Computed values

According to ωB97X-D3(BJ), the gas-phase reaction of Ta(N(CH₃)₂)5 with HCOOH to form Ta(N(CH₃)₂)4(HCOO) and HN(CH₃)₂ has a Ta-N distance (reacting bond in the first reactant) of 2.02 Å, a Ta-N Mayer bond order (reacting bond in the first reactant) of 1.10, a Hirshfeld charge on the Ta in the first reactant of 0.73 e, a H-O distance (reacting bond in the second reactant) of 0.97 Å and a H-O Mayer bond order (reacting bond in the second reactant) of 0.95.